Computed values

Formula  Symmetry  Theory  E$_f$ [eV atom⁻¹]
tetragonal Sr$_2$Cu$_3$AgSn$_4$  P$\bar{4}$m2  DFT-r2SCAN  -0.35